According to DFT (PBEsol), the (110) surface plane of Zr$_{4}$Cu$_{3}$ intermetallic (I4/mmm, No. 139) (11.4-Å-thick slab) has a vacuum work function of 3.98 eV. At the r2SCAN+SOC level, a 2D slab of molybdenum rhenium selenide MoReSe$_{4}$ (Pmmn, No. 59) (layer count 2) shows a calculated bandgap energy of 0.00 eV.